Within hybrid DFT (HSE06), beta-Mg2V2O7 (-1% strain applied along the [010] axis) is found to have a theoretical electronic band gap of 4.54 eV.
MgHg5Te6 [P3m1] (+0.5% strain applied along the [11-20] axis) was studied in hybrid DFT (HSE06), where its theoretical electronic band gap equals 0.23 eV.